Simulation summary

| crystal | space group | functional | remark | result | experiment |
|---|---|---|---|---|---|
| Sc4SbTe4 | I4/m | the RPA on formation and cohesion (on r²SCAN's orbitals) | - | formation energy by the RPA -1.24 eV per atom; cohesive energy by the RPA 4.28 eV per atom | - |
| ScMoSi | Pnma | the RPA on formation and cohesion (on r²SCAN's orbitals) | - | formation energy by the RPA -0.62 eV per atom; cohesive energy by the RPA 5.53 eV per atom | - |
| Sn3Se4 | R-3m | the RPA on formation and cohesion (on r²SCAN's orbitals) | from white Sn | formation energy by the RPA -0.41 eV per atom | - |
| TiCoPt | P4/nmm | the RPA on formation and cohesion (on r²SCAN's orbitals) | from hcp Ti and ferromagnetic hcp Co | formation energy by the RPA -0.46 eV per atom | - |
| Li2HgGeSe4 | I-42m | the RPA on formation and cohesion (on r²SCAN's orbitals) | - | formation energy by the RPA -0.76 eV per atom; cohesive energy by the RPA 2.84 eV per atom | - |
| Y3Pd4As4 | Immm | the RPA on formation and cohesion (on r²SCAN's orbitals) | from grey As | formation energy by the RPA -1.131 eV per atom | - |
| NaSbI4 | P2/c | the RPA on formation and cohesion (on r²SCAN's orbitals) | - | formation energy by the RPA -0.69 eV per atom; cohesive energy by the RPA 2.10 eV per atom | - |
| Y5ScN6 | C2/m | the RPA on formation and cohesion (on r²SCAN's orbitals) | - | formation energy by the RPA -1.92 eV per atom; cohesive energy by the RPA 6.42 eV per atom | - |
| Ca2Ir6B | Fm-3m | the RPA on formation and cohesion (on r²SCAN's orbitals) | - | formation energy by the RPA -0.201 eV per atom; cohesive energy by the RPA 6.00 eV per atom | - |
| lithium hexafluorostannate | P-31m | the RPA on formation and cohesion (on r²SCAN's orbitals) | from white Sn | formation energy by the RPA -2.94 eV per atom | - |
| chalcopyrite AISe | - | the RPA on formation and cohesion (on r²SCAN's orbitals) | from fcc In | formation energy by the RPA -0.499 eV per atom | formation enthalpy = -241.8 kJ/mol, or -0.6265 eV/atom |
| LaAgNb2O7 | I-4m2 | the RPA on formation and cohesion (on r²SCAN's orbitals) | - | formation energy by the RPA -2.67 eV per atom | - |